Q: What does optB88-vdW give for a 2D sheet of HfZrSn<sub>2</sub>Se<sub>8</sub> (-1.2% uniaxial strain along a shortest lattice vector) (remark: doubtful)?
A: The total energy per atom referenced to zero strain is 1.283 meV atom⁻¹.

Q: What does LDA give for Mn2HgCd [Fm-3m] (+2.4% uniaxial strain along [111])?
A: The net spin moment is 0.0 μ_B/atom.

Task: estimate the GGA-PBE result for TaNb<sub>4</sub>CN<sub>4</sub> [Amm2].
Answer: density of electronic states g(E) within roughly 0.2 eV on either side of the Fermi level 0.334 states/eV per atom

Task: estimate the PBE+U result for TlFeSe2O8 [P321].
Answer: largest on-site spin moment 4.340 μB

Task: estimate the r²SCAN result for Hf<sub>2</sub>PbC MAX phase.
Answer: cell volume per atom 18 Å³/atom

Q: What does GGA-PBE give for Li2NbSbO6 [R3]?
A: The heat of formation is -2.1 eV atom⁻¹.

Q: What does rev-vdW-DF2 give for HfTaSSe3 [P3m1] (on the lattice of HfVSSe3)?
A: The density of electronic states g(E) within roughly 0.4 eV on either side of the Fermi level is 0.340 states/eV per atom.

Q: What does GGA-PBEsol give for BaSr<sub>2</sub>Hf<sub>3</sub>O<sub>9</sub> [P-3m1]?
A: The calculated E<sub>g</sub>^dir is 3.869 eV.

Task: estimate the r²SCAN result for ThZr<sub>2</sub>O<sub>6</sub> [C2/m] (remark: without LO-TO splitting).
Answer: top zone-centre optical mode 719 cm^-1

Task: estimate the GGA-PBEsol result for TaNbC2 [P-1].
Answer: density of electronic states g(E) within roughly 0.4 eV on either side of the Fermi level 0.337 states/eV per atom

Q: What does LDA give for NbPtNi<sub>2</sub>Si<sub>4</sub> [Pm]?
A: The calculated band gap E<sub>g</sub> is 0.0 eV.

Q: What does vdW-DF-cx give for Al<sub>5</sub>PAs<sub>4</sub> [R3m] (+0.5% biaxial strain in the (0001) plane)?
A: The calculated band gap E<sub>g</sub> is 1.5 eV.